Calculated properties

Calculations on the band of the O-H stretch of hydrogen-bonded OH bonded to two Hf (one mode per cell) at the reacting site before the step O-H* + SiMe3Cl → O-SiMe3* + HCl on HfO<sub>2</sub>(-111) (monoclinic, hydroxylated, terminal OH 2.3/nm², bridging OH 2.3/nm²) (1.3 nm² cell) with r2SCAN+rVV10 (remark: such values missed their lab check in r2SCAN+rVV10) yield a ν̃_harm of 3112 cm^-1 and a harmonic vibrational frequency upon H-to-D isotopic substitution of 2270 cm^-1.
With r2SCAN, we obtain for a complex of interstitial H and a Cl-on-C substitution in 4H-SiC (4H polytype, charge -1, C1 but nearly Cs symmetry, local vibrational mode: the 3rd highest of 3) a ν<sub>harm</sub> of 1413 cm^-1 and a harmonic wavenumber with deuterium substituted for the hydrogen atom of the defect of 1047 cm^-1.
Calculations on the band of the bend of OH bonded to Si (one mode per cell) at the reacting site after the step O-HfCl3* + H2S → O-HfCl2(SH)* + HCl (earlier: HfCl4 binds at O-H and loses Cl as HCl) on α-cristobalite SiO<sub>2</sub>(101) surface with 4.9 single silanol groups per nm² (1.6 nm² cell) with r2SCAN+rVV10 (remark: such values missed their lab check in r2SCAN+rVV10; the product may have lower forms) yield a ν̃_harm of 1015 cm^-1.
Calculations on C on O's site next to La on Al's site in alpha-Al2O3 (R-3c) (charge 0, C1 symmetry, local vibrational mode: the 2nd highest of 2, mainly a stretch of Al-C) with r2SCAN (remark: its lab check passed, but had no case like this; may lie within the host's longitudinal optical band) yield a ν<sub>harm</sub> of 891 cm^-1.
With PBEsol, we obtain for the band of the rock of NH2 bonded to Si (mixed with the Si-N stretch of NH2 bonded to Si; motion of the slab's own bonds; the higher in wavenumber of 2 such; 6 modes per cell) at the reacting site after the step N-MoF5* + NH3 → N-MoF4(NH2)* + HF (earlier: MoF6 binds at N-H and loses F as HF; one surface proton had also moved) on (0001) face of beta-Si<sub>3</sub>N<sub>4</sub> carrying 6.0 NH<sub>2</sub> sites and 6.0 NH sites per nm² (1.5 nm² cell) (remark: such values missed their lab check in r2SCAN+rVV10; the product may have lower forms; less sure, as it couples to atoms that were held) an intensity-weighted band centre (harmonic) of 857 cm^-1.
With PBEsol, we obtain for the band of the antisymmetric Si-H stretch of SiH3 bonded to Ge (2 modes per cell) at the reacting site after the step SiH3CH3(g) → SiH3* + CH3* (at neighbouring atoms of two dimers in one row (bare Ge and bare Ge)) on otherwise H-covered Si(001)-2×1 (2.4 nm² cell) (remark: the product may have lower forms) an intensity-weighted band centre (harmonic) of 2147 cm^-1.
With r2SCAN, we obtain for a P-on-Ga substitution in hexagonal GaN (charge +2, C3v symmetry, local vibrational mode: the 5th highest of 5, in a phonon gap) (remark: its lab check passed, but had no case like this) a ν<sub>harm</sub> of 362 cm^-1.
With r2SCAN+rVV10, we obtain for the band of the antisymmetric C-H stretch of CH2 bonded to C and S (mixed with the antisymmetric C-H stretch of CH3 bonded to C; one mode per cell) at the reacting site after the step EtSH → SEt* + H* (EtSH dissociates at a bond to H) on bare Ru(0001) (1.0 nm² cell) (remark: such values missed their lab check in r2SCAN+rVV10; the product may have lower forms) a ν̃_harm of 3111 cm^-1, an anharmonic wavenumber estimated from a Morse potential of 2981 cm^-1 and a harmonic vibrational frequency upon H-to-D isotopic substitution of 2308 cm^-1.